1. bare Ru(0001), bis(ethylcyclopentadienyl)ruthenium adsorbed on a full inhibitor layer of isopropanol (bound by iPrOH → C3H7O* + ½ H2; 3.8 per nm²), less one molecule per cell,, 1.57 nm² cell, gas at 10 Pa: transition-state theory on rev-vdW-DF2//r2SCAN+rVV10 (remark: not checked against measurements; with estimated vibrations) log10 of the equilibrium fractional coverage by the intact molecule, ignoring reactions (250 °C) -7.2
2. RhAl (Pm-3m), freestanding (100) thin film (t = 3.13 nm), 21 atomic layers, both faces Al-terminated: r²SCAN (remark: not checked against measurements; magnetic here, unlike the bulk, perhaps spuriously) excess energy over the bulk crystal (0 K, surplus atoms referred to Al metal) 0.088 eV/atom, excess energy per nominal surface area (0 K, surplus atoms referred to Al metal) 1.68 J/m²
3. Cr at the Cu/β-Si3N4 coincidence phase boundary, (111) plane of Cu against (0001) plane of β-Si3N4, substituting on the most open Cu site, one solute atom per 0.50 nm², matched at 9:1 surface cells, rotated by 0°, Si3N4 strained by -0.3% and -0.3%: r²SCAN (remark: not checked against measurements; an idealized interface, with no sites tried inside the Si3N4) segregation energy from a substitutional site in bulk Cu (negative if bound) -0.05 eV
4. quartz (SiO2) (P3221), Cu-for-Si substitution (CuSi), in its lowest form at each charge: HSE (remark: the supercell may bias an open shell's anisotropy; not checked against measurements) transition level above the valence band top at a hydrostatic volume change of -1.5% (0/-1) 1.927 eV, transition level above the valence band top at a hydrostatic volume change of +1.5% (0/-1) 1.880 eV, transition level above the valence band top at -2% biaxial strain in the (001) plane (0/-1) 1.995 eV, transition level above the valence band top at +2% biaxial strain in the (001) plane (0/-1) 1.800 eV, transition level above the valence band top at -1% strain under uniaxial stress along [100] in the most favourable orientation (0/-1) 1.914 eV, transition level above the valence band top at +1% strain under uniaxial stress along [100] in the most favourable orientation (0/-1) 1.860 eV
5. amorphous indium gallium zinc oxide with an atomic ratio of In:Ga:Zn = 3:1:2, 11 non-hydroxyl O atoms (those within 4 Å of the defect) at interstitial H (charge +1; as a hydroxyl; nearest metals In at 2.6 Å, In at 2.7 Å, Ga at 2.9 Å, In at 3.0 Å and Ga at 3.1 Å): r²SCAN (remark: not checked against measurements; a learned potential made the glass; without the cell's charged background, about 0.2 eV higher per unit of positive charge) mean initial-state O 1s binding-energy shift (relative to the same atoms without the defect) 0.11 eV
6. gallium zinc oxide (amorphous, 5 Ga per 1 Zn), Ga atom (bonded to 4 O; 3.25 Å from the defect) at interstitial H (charge -1; as H on metal; nearest metals Ga at 1.5 Å, Ga at 2.0 Å, Ga at 3.2 Å, Zn at 3.3 Å and Ga at 3.6 Å): HSE06 on r2SCAN geometries (remark: such values missed their lab check; a learned potential made the glass; usually not the lowest form at this charge; includes a lasting rearrangement of the glass) quadrupole coupling C_Q of ⁷¹Ga -25.9 MHz
7. borosilicate glass with 4 B per 15 Si and one extra Ga atom, charge +1, Fermi level at mid-gap, mean over cells' lowest sites: PBEsol on r2SCAN geometries (remark: not checked against measurements; the glass is a bond-switching model) solution energy (against bulk Ga) 1.04 eV, solution energy (against a free Ga atom) -2.02 eV
8. a shorted capacitor of polar (Pca21) Hf0.5Zr0.5O2 (001) between Ti-ended TiN(111) electrodes, 8 cation planes thick, ordered alloy, rock-salt TiN strained to fit the film, abrupt single-domain model, polarization counted from cubic fluorite, with 1/6 O added for each outermost cation at its top interface, polarized toward the top interface, planes counted from the interface that the polarization points away from: r2SCAN+rVV10 (remark: not checked against measurements) mean cation Bader charge in cation plane 1 2.20 e, mean cation Bader charge in cation plane 2 2.67 e, mean cation Bader charge in cation plane 3 2.67 e, mean cation Bader charge in cation plane 4 2.67 e, mean cation Bader charge in cation plane 5 2.67 e, mean cation Bader charge in cation plane 6 2.64 e